Computed values

Compound & System & Method & Remark & Result \\
\hline
alpha-quartz silicon(IV) oxide & As on the Si site adjacent to Mg on the Si site (As_Si–Mg_Si), charge 0, spin 1/2, about C1 symmetry, nucleus: O with 1 Si at 1.61 Å and 1 Mg at 1.87 Å, 2.57 Å from the atom with the most spin & PBEsol on HSE06 geometries & HSE06, which gave the structure, may spread the hole too far & ¹⁷O Fermi contact term -22.6 MHz; uniaxial hyperfine constant b of the oxygen-17 nucleus (A∥ = a + 2b) -55.8 MHz; oxygen-17 quadrupole coupling constant (QCC) -5.31 MHz; ∫(ρ↑ − ρ↓) dV over the atom's Voronoi cell 0.371 electrons \\
monoclinic hafnium(IV) oxide & P on the Hf site (P_Hf), charge 0, spin 1/2, about C1 symmetry, nucleus: O with 1 P at 1.59 Å and 2 Hf at 2.19 to 2.22 Å, 1.59 Å from the atom with the most spin & r2SCAN on HSE06 geometries & this charge is never the stable one; in a test radical the isotropic part was over 25% off the all-electron value & ¹⁷O Fermi contact term -26.0 MHz; uniaxial hyperfine constant b of the oxygen-17 nucleus (A∥ = a + 2b) -13.9 MHz \\